First-principles data

| compound | space group | system | theory | remark | specific surface energy [J m-2] |
|---|---|---|---|---|---|
| CaAu₂Al | #166 | (112̄0) facet, 6.7 Å slab | rev-vdW-DF2 | doubtful: it includes the strain energy of another functional's geometry | 1.01 |
| VRh₅ | #65 | (010) facet, 22.5 Å slab | rev-vdW-DF2 | doubtful: it includes the strain energy of another functional's geometry | 2.51 |
| SrRh₂Zn₂ | #139 | (100) facet, 10.6 Å slab | MACE-MPA-0 (machine-learned potential) | - | 0.95 |
| Hf₄O | #43 | (010) facet, 13.9 Å slab | SOGGA | doubtful: it includes the strain energy of another functional's geometry | 2.79 |
| Zr₂CoGa | #11 | (010) facet, 3.7 Å slab | PBEsol | - | 1.89 |
| FePtPdNi | #119 | (100) facet, 5.7 Å slab | HSE06 | doubtful: it includes the strain energy of another functional's geometry | 1.76 |
| CaPd₄In₂ | #140 | (100) facet, 7.9 Å slab | r²SCAN | - | 1.22 |
| Hf₂TaNi | #123 | (110) facet, 13.2 Å slab | PBEsol | - | 2.05 |